Calculated properties

r²SCAN+D3(BJ) run on SnSiO4 [P-6m2] finished: electron band mass = 0.58 m_0